{"formula": "Ni2P", "sg": "P-62m", "case": "(21-31) surface, no spin", "xc": "DFT (r2SCAN)", "surface energy per unit area [J/m2]": 1.18}
{"formula": "Co6PdPt", "sg": "Fm-3m", "case": "(1 1 1) surface", "xc": "DFT (r2SCAN)", "surface energy per unit area [J/m2]": 2.01}
{"formula": "Mn3Fe4Pd", "sg": "Fmmm", "case": "(001) surface", "xc": "DFT (r2SCAN)", "surface energy per unit area [J/m2]": 2.00}
{"formula": "Co2Rh", "sg": "I4/mmm", "case": "(1 1 6) surface", "xc": "DFT (r2SCAN)", "surface energy per unit area [J/m2]": 2.60}
{"formula": "Ca8FeBi3ON2", "sg": "P4/mmm", "case": "(2 0 1) surface", "xc": "r2SCAN+rVV10", "remark": "perhaps lowered by a distortion", "surface energy per unit area [J/m2]": 0.81}
{"formula": "chalcopyrite AgGaS2", "sg": "I-42d", "case": "(2 1 1) surface", "xc": "DFT (r2SCAN)", "surface energy per unit area [J/m2]": 0.56}
{"formula": "ErCrCoSi2", "sg": "P4/nmm", "case": "(1 1 2) surface", "xc": "DFT (r2SCAN)", "surface energy per unit area [J/m2]": 1.64}
{"formula": "Hf2Ti3C4", "sg": "C2/m", "case": "(3 1 -2) surface", "xc": "DFT (r2SCAN)", "surface energy per unit area [J/m2]": 1.88}
{"formula": "BaCaSi", "sg": "P-62m", "case": "(11-20) surface", "xc": "DFT (r2SCAN)", "surface energy per unit area [J/m2]": 0.65}
{"formula": "ScVO3", "sg": "R-3", "case": "(0001) surface", "xc": "DFT (r2SCAN)", "surface energy per unit area [J/m2]": 1.66}
{"formula": "MgSb2S4", "sg": "C2/m", "case": "(101) surface", "xc": "r2SCAN+rVV10", "surface energy per unit area [J/m2]": 0.34}
{"formula": "HgGeSe", "sg": "P21/m", "case": "(1 0 -1) surface", "xc": "r2SCAN+rVV10", "surface energy per unit area [J/m2]": 0.38}
{"formula": "Ti3CrCo6Si2", "sg": "P3m1", "case": "(10-13) surface", "xc": "DFT (r2SCAN)", "surface energy per unit area [J/m2]": 2.45}
{"formula": "MnCo3", "sg": "Fm-3m", "case": "(1 0 0) surface", "xc": "DFT (r2SCAN)", "surface energy per unit area [J/m2]": 2.46}
{"formula": "CdPb2As2", "sg": "R-3m", "case": "(0001) surface", "xc": "r2SCAN+rVV10", "surface energy per unit area [J/m2]": 0.31}
{"formula": "Cu2TiO3", "sg": "C2/m", "case": "(1 0 0) surface", "xc": "DFT (r2SCAN)", "surface energy per unit area [J/m2]": 0.28}